Within optB88-vdW//rev-vdW-DF2, the reaction Rh(C2H4)2(Cp)* + O* → Rh(cyclo[CCHCHCHCH])(C2H4)2* + OH* on Rh(100) (remark: this method puts whole depositions too far uphill; an adsorbate's ring lies on the surface, and has nearly left its metal) is found to have a reaction energy (each species adsorbed separately) of -0.71 eV.

Dissolved Hf in WN in Pm-3m (rich limits set by the pure elements or spontaneous vacancies, ignoring other compounds) was studied in RPBE on r2SCAN geometries (remark: not checked against measurements; this route is in doubt), where its equilibrium activation energy of diffusion as an interstitial, from its most stable site (W-rich) equals 6.04 eV and its equilibrium activation energy of diffusion as an interstitial, from its most stable site (N-rich) equals 6.44 eV.

Within HSE06 ΔSCF on r2SCAN+rVV10 geometries, a C atom (bonded to H, O and C, and to O of the surface) of intact adsorbed butanal on hydroxyl-covered anatase TiO2(001) with a terminal OH density of 4.7 × 10¹⁴ cm⁻² (coverage 0.78 per nm²) (remark: not checked against measurements; the real surface's full reconstruction is left out; at best metastable, as a reacted form is lower; a bond of the surface opens) is found to have a core-level C 1s binding-energy shift (relative to C bonded to H, O and C in gaseous butanal) of 0.09 eV.

The reaction La* + 3 F* + CF3COOH(g) → La vacancy + LaF2(CF3COO)(g) + HF(g) at a top La atom (originally bonded to 9 F) on (0001) surface of LaF3 (1.33 nm² cell) was studied in RPBE//r2SCAN+rVV10 (remark: r2SCAN+rVV10 missed its lab check on which materials etch), where its overall reaction energy per atom removed equals 2.94 eV.

Within PBEsol, monoclinic (P21/c) Hf0.5Zr0.5O2 with K on 6.25% of the cation sites and compensating vacancies on 4.69% of the O sites (stress-free, one quasi-random Hf15Zr15K2O61 cell) (remark: not checked against measurements; a more distorted form of the stress-free polar phase is lower) is found to have an energy relative to the polar Pca21 phase of -41.4 meV per formula unit.

The removal of one surface atom as ZnBr2(g) on initially bare wurtzite ZnO(10-10) with 3.0 O/nm² each replaced by 2 Br (1.34 nm² cell) was studied in r2SCAN+rVV10 (remark: not checked against measurements; a rebuilt layer, which a real surface needn't reach; an upper bound), where its removal energy (at the easiest site found, with any ligands taken from the surface) equals 2.72 eV.

An O–H defect pair (O(P)–H(i)) in zinc blende InP in F-43m, #216 (charge +1, spin 1/2, about C3v symmetry, nucleus: P with 4 In at 2.55 to 2.56 Å, 8.11 Å from the atom with the most spin, mean of 3 alike) was studied in DD-PBE0 on HSE06 geometries (remark: this charge is never the stable one; the isotropic part lacks core polarization), where its isotropic ³¹P hyperfine coupling a equals 28.7 MHz and its axial ³¹P hyperfine coupling b (A∥ = a + 2b) equals 4.78 MHz.

Within LAK on r2SCAN geometries, an O atom (bonded to 1 Ga and 3 Zn; 3.94 Å from the defect) at interstitial H (charge -1; as a hydroxyl; nearest metals Ga at 2.4 Å, Zn at 2.5 Å, Zn at 2.5 Å, Ga at 2.8 Å and Ga at 3.0 Å) in amorphous Ga-Zn-O with Ga:Zn = 1:1 (remark: such values missed their lab check; a learned potential made the glass; metals trap two of the electrons) is found to have a quadrupole coupling C_Q of ¹⁷O of -1.69 MHz.

Within r²SCAN, the 19 O atoms (those within 4 Å of the defect) at an O vacancy with one H 4.3 Å away (charge +1; as H on metal; the missing O was bonded to 3 Ga and 1 Zn; the metals nearest to the vacant site are Ga at 2.1 Å, Zn at 2.2 Å, Ga at 2.4 Å, Ga at 2.5 Å and Ga at 3.1 Å) in amorphous InGaZnO4 of low density (5.53 g/cm³) (remark: not checked against measurements; a learned potential made the glass; the structure isn't a minimum in HSE06; without the cell's charged background, about 0.2 eV higher per unit of positive charge) is found to have a mean initial-state O 1s binding-energy shift (relative to the same atoms without the defect) of 0.27 eV.

Within r2SCAN ΔSCF on r2SCAN+rVV10 geometries, a surface Y atom (bonded to 5 O, and to Cl of the adsorbate; 1.1 Å below the adsorbate-free surface's top heavy atom; Y-O 2.17 to 2.31 Å, Y-adsorbate Cl 2.74 Å; one of 4 alike) beside reacted HfCl4 (split into Cl3Hf (on O and Y) and Cl (on Y)) on bare bixbyite Y2O3(111) (coverage 0.52 per nm²) (remark: its lab check passed, but had no case like this; its calibration, in a metal, may not carry over; other products may be lower; less sure for a transition metal in a compound) is found to have a core-level Y 3d5/2 binding energy (from the vacuum level of the adsorbate-free surface, calibrated to one measured line) of 160.89 eV.

Within r2SCAN with HSE06 band edges, substitutional Ni on the Al site (Ni(Al)) in AlGa7As8 in F-43m, #216 (an ordered alloy) (remark: this method missed its lab check) is found to have a highest stable charge of 0.00 e.

the reaction of H3O⁺(aq) with the TiO2 model cluster Ti(OH)3-OTi(OH)3 that hydrolyzes the Ti–O bond (6 further explicit waters, etchant at 1 mol/L, hydrolysis) was studied in r2SCAN-D4/SMD//B3LYP-D4 (remark: this method missed its lab check; includes the metal's uptake of water; the metal may hold too few waters; forms with a further bridge, which can be much lower, were left out), where its Gibbs energy of the reactant complex relative to the separated reactants (25 °C) equals -37.6 kJ/mol, its Gibbs energy of the transition state relative to the separated reactants (Ti-O breaks, 25 °C) equals 21.5 kJ/mol and its Gibbs energy of the product complex relative to the separated reactants (25 °C) equals -2.8 kJ/mol.